Simulation summary

Within HSE, the Al–N complex (AlHf–NO) in ferroelectric orthorhombic HfO2 (charge +3, spin 1/2, on the O site with 3 Hf at a mean 2.10 Å, about C1 symmetry, nucleus: N with 2 O at 1.32 to 1.35 Å and 1 Al at 1.95 Å, part of the defect and with the most spin) (remark: the electron may be partly the host's own) is found to have a ¹⁴N A-tensor eigenvalue of smallest magnitude of 7.97 MHz, a ¹⁴N principal hyperfine coupling constant (middle by magnitude) of 9.29 MHz, a largest-magnitude principal value of the ¹⁴N hyperfine tensor of 115 MHz and a core polarisation term of the ¹⁴N isotropic HFCC of -34.6 MHz.
Within r²SCAN, an H atom (neighbours In at 1.80 Å (which has 4 O), In at 2.04 Å (5 O); nearest O at 2.54 and 2.55 Å) at interstitial H (charge -1; as H on metal; nearest metals In at 1.8 Å, In at 2.0 Å, Ga at 2.9 Å, In at 3.1 Å and In at 3.3 Å) in amorphous In-Ga oxide (In:Ga = 3:1) (remark: such values missed their lab check, which had only other elements; a learned potential made the glass; usually not the lowest form at this charge) is found to have a nuclear quadrupole coupling constant C_Q of ²H of 0.044 MHz and an asymmetry parameter η of the electric field gradient tensor of 0.56.
Within GGA-PBEsol, interstitial Ag (Ag_{i}) diffusion in hafnon (HfSiO4) (path: the lowest for long-range travel along one line, charge 0) (remark: not checked against measurements) is found to have an Em of 0.02 eV.
Within PW6B95-D3(BJ)//ωB97X-D3(BJ), an intermediate of the gas-phase ligand exchange Rh(acac)(cod) + SiCl4 → Rh(cod)Cl + SiCl3OC(CH3)(CHC(CH3)(O)) (singlet, with both the old and the new bonds; acac: acetylacetonate, cod: 1,5-cyclooctadiene) (remark: not checked against measurements) is found to have an enthalpy change from the free reactants at 298 K of 17.6 kJ mol⁻¹.
a bilayer of BiTeCl (Te-Bi-Cl from the bottom) on BiTeCl (Cl-Bi-Te from the bottom) sliding from AcB CbA to AcB AcB stacking (stacking notation starts at the bottom, capitals mark anions) was studied in LDA (remark: not checked against measurements; the LDA lacks long-range dispersion), where its interlayer binding energy (in AcB AcB stacking) equals 13.77 meV/Å².
The band of the Ga-O stretch of OH bonded to Ga (the lower in wavenumber of 2 such; one mode per cell) at the reacting site before the step O-H* + O-ZnEt* → (O)2Zn* + C2H6 (earlier: ZnEt2 binds at O-H and loses Et as C2H6) on amorphous InGaZnO4 with a surface OH density of 6.9 nm⁻² (1.2 nm² supercell) was studied in r2SCAN+rVV10 (remark: one small patch, and a learned potential made the glass), where its average length of the stretching bonds equals 1.824 angstrom and its longitudinal interatomic force constant (Cartesian IFC) of the bond equals 16.6 eV/Å².
the elementary step Ir(cyclo[C(CH2CH2)CHCHCHCH])(CHD)* → Ir(CHD)* + cyclo[C(CH2CH2)CHCHCHCH]* over Ir(100) (chd: 1,3-cyclohexadiene) was studied in optB88-vdW//rev-vdW-DF2 (remark: the same calculation in rev-vdW-DF2 missed its lab check; an adsorbate's ring lies on the surface, and has nearly left its metal), where its forward activation barrier from the adsorbed reactant equals 0.89 eV.
the elementary step Cu(CH3C(O)CHC(CH2)O)* -> Cu* + CH3C(O)CHC(CH2)O* over Al/Cu-terminated η2-CuAl(001), axis setting b < c < a was studied in rev-vdW-DF2 (remark: this method missed its lab check), where its forward activation barrier from the adsorbed reactant equals 0.64 eV.
W substituting for Al (WAl) in OsAl (space group Pm-3m) (rich limits from the elemental reference phases or the onset of spontaneous vacancy formation, neglecting secondary compound phases) was studied in r²SCAN (remark: not checked against measurements), where its W impurity formation energy in the Os-rich limit, referenced to bulk W equals -0.81 eV and its W impurity formation energy in the Al-rich limit, referenced to bulk W equals 0.07 eV.
The Si–Y complex (SiZr–YZr) in m-ZrO2 (charge 0, spin 1/2, about C1 symmetry, nucleus: Si with 4 O at 1.63 to 1.69 Å, part of the defect, 3.23 Å from the atom with the most spin) was studied in PBEsol on HSE06 geometries (remark: a lower, rearranged state exists; the isotropic part lacks core polarization), where its isotropic ²⁹Si hyperfine parameter A_iso equals 0.42 MHz and its anisotropic ²⁹Si hyperfine constant b (A∥ = a + 2b) equals -0.25 MHz.
The ligand transfer F* + AlCl(CH3)2 → CH3* + AlFCl(CH3), which hands CH3 to a top In atom (originally bonded to 6 F; already with 1 CH3 in place of as many F) on (01-12) InF3 surface (surface unit cell of 1.17 nm²) was studied in HSE06-D3(BJ)//r2SCAN+rVV10 (remark: r2SCAN+rVV10 missed its lab check on barriers; a higher saddle may lie on the way; a lower path may exist; other bonds change too; the barrier may be largely the molecule's release from another site), where its barrier for the reverse step, starting from the adsorbed products equals 2.15 eV and its overall barrier including desorption (largest rise from any state to a later one) equals 2.53 eV.
An O atom (neighbours Ga at 1.87 Å (which has 5 O), In at 2.09 Å (5 O), In at 2.12 Å (5 O); 2.28 Å from the defect) at an O vacancy (charge +2; the missing O was bonded to 2 In and 2 Ga; nearest metals Ga at 2.0 Å, Ga at 2.1 Å, In at 2.4 Å, In at 2.5 Å and Ga at 3.2 Å) in amorphous ternary oxide containing indium and gallium in a mole ratio of 1 to 1 (spectral broadening 1 eV, measured ZnO peak used as the energy calibration standard) was studied in r2SCAN with a full core hole (remark: not checked against measurements; a learned potential made the glass), where its absolute height of the 1st of 2 peaks in the oxygen K-edge absorption spectrum equals 1.21 Mb and its σ_abs at O K-edge peak 2 of 2 equals 0.67 Mb.
Within HSE, Ge on Si's site next to Mg on Si's site in β-Si3N4 (space group P63/m) (charge -1, spin 1/2, about Cs symmetry, nucleus: Si with 4 N at 1.65 to 1.77 Å, 3.48 Å from the atom with the most spin, mean of 2 alike) (remark: the isotropic part lacks core polarization) is found to have an isotropic ²⁹Si hyperfine parameter A_iso of 3.24 MHz and an anisotropic ²⁹Si hyperfine constant b (A∥ = a + 2b) of -0.44 MHz.
a regular Si-Si bond with added 2 H near the interface of SiO2 on relaxed Si0.25Ge0.75(001) (located in Si0.25Ge0.75, interface 2 at a distance of 0.7 Å) was studied in r²SCAN (remark: one site in one model; this method missed its lab check), where its equilibrium Si-H bond length, charge state 0 equals 1.493 angstrom, its harmonic-approximation Si-H stretch wavenumber ν̃ at q = 0 equals 2135 1/cm, its anharmonic Si–H stretching frequency, charge state 0 equals 2053 1/cm, its Si-D stretch frequency in the harmonic approximation, charge state 0 equals 1536 1/cm and its anharmonic Si-D stretch wavenumber at charge state 0 equals 1493 1/cm.
Within r²SCAN, Mo substituting for B (MoB) in c-BAs (electrically neutral, paramagnetic with 1 unpaired e⁻) (remark: rough, as its electronic state depends on the k-points) is found to have a distance of the molybdenum atom from its nominal lattice position of 0.01 angstrom.
Within r2SCAN+rVV10, the ligand transfer F* + SiHCl(CH3)2 → Cl* + SiHF(CH3)2, which hands Cl to a top Al atom (originally bonded to 2 O and 2 F) on a-Al2O3 with an areal fluorine density of 7.2×10¹⁴ cm⁻² (surface unit cell of 1.11 nm²) (remark: not checked against measurements; one patch of a glass that a learned potential made; the surface is metastable, as it has a lower form) is found to have an energy of the lowest-energy bound state located relative to the separated reactants of -1.27 eV and a ΔE_rxn from the most strongly bound state found to the separated products of 1.11 eV.
Within r²SCAN, the Al–Si complex (AlLa–SiLa) in hexagonal La2O3 (charge -1, atom: O with 1 Si at 1.72 Å and 3 La at 2.54 to 2.80 Å, 1.7 Å from the defect) is found to have a ground-state partial charge on oxygen from Bader analysis of -1.56 e and a Δq_Bader(O) relative to the pristine bulk of -0.20 e.
the Hf precursor TDMAH adsorbed on a bare (111)-oriented Au substrate (0.86 intact molecules per nm²) was studied in r2SCAN+rVV10 (remark: the real surface's reconstruction is left out), where its distortion energy of the surface on adsorption equals 0.15 eV, its adsorbate contribution to the deformation energy equals 0.95 eV, its adsorbate-surface interaction energy E_int at the adsorbed geometry equals -3.08 eV and its ΔEc,nl on adsorption (nonlocal dispersion term) equals -1.29 eV.
Within r2SCAN ΔSCF, F on C's site next to Mg on Si's site in 4H-SiC (space group P63mc) (4H polytype, charge +1, on the Si site with 4 C at 1.88 to 1.89 Å and the C site with 4 Si at 1.88 to 1.90 Å, atom: C with 3 Si at 1.81 to 1.83 Å and 1 Mg at 2.05 Å, 2.1 Å from the defect) (remark: such values missed their lab check) is found to have a C 1s core-level shift relative to the same site in the perfect crystal of -0.92 eV, a C 1s BE shift referenced to the mean over C sites in the pristine host of -0.94 eV, a C 1s initial-state CLS vs. the equivalent site in defect-free bulk of -0.92 eV and a ΔEB(C 1s) due to final-state effects (vs. the same site in the pristine host) of 0.00 eV.
the reaction Mo((CH3)3CN)2(N(CH3)2)2* + H* → Mo((CH3)3CN)2(N(CH3)2)* + HN(CH3)2* on Si-terminated tetragonal MoSi2(112) precovered with 4.8 H per nm² (1.65 nm² cell) was studied in optB88-vdW//rev-vdW-DF2 (remark: the same calculation in rev-vdW-DF2 missed its lab check on clean surfaces' barriers; the surface itself rearranges; the clean surface's cell may differ in width), where its change in apparent activation energy relative to the clean surface, both measured from the gas phase equals -0.05 eV.
Within HSE, substitutional C on an O site with added H near the amorphous HfO2/amorphous InGa3Zn2O8 interface (in the amorphous InGa3Zn2O8, 1.9 Å away from interface 1) (remark: one site in one model; includes a wider rearrangement of the stack; an unsure charge correction; the passivant doesn't stay bonded at the defect; its depth differs with its charge; not checked against measurements) is found to have an EB, positive when bound, relative to interstitial H 4.9 Å deep in amorphous InGa3Zn2O8, EF = E_CBM of amorphous InGa3Zn2O8 of -0.39 eV.
Within HSE, vanadium substituting for Ge in rutile GeO2 (remark: this method missed its lab check on levels) is found to have a ZPL position for hole capture by a center of charge -1 of 2.69 eV, a Franck–Condon shift for hole capture at charge -1 of 0.87 eV, an average phonon energy ⟨ħω⟩ for hole trapping at a defect of charge -1 of 90 meV, a lower limit of the Huang-Rhys parameter for hole capture at q = -1 of 9.6, a ΔEb (classical, nonradiative hole capture, q = -1) of 0.95 eV and a luminescence band maximum for radiative capture of a hole by the defect with charge -1 of 1.82 eV.
Rhodium impurity atoms dissolved in W (space group Pm-3n) was studied in optB86b-vdW on r2SCAN geometries (remark: the same calculation in r2SCAN missed its lab check), where its activation energy for interstitial diffusion at equilibrium, referenced to the most stable site equals 6.95 eV.
Within r2SCAN on r2SCAN+rVV10 geometries, one Ne atom in non-crystalline LaAlO3 (remark: not checked against measurements; a learned potential made the glass; in some cells a structure isn't fully relaxed, or a lower site may be missing) is found to have a binding energy at the deepest site in the host (free gas as zero, negative if bound, median across 5 cells) of 0.40 eV.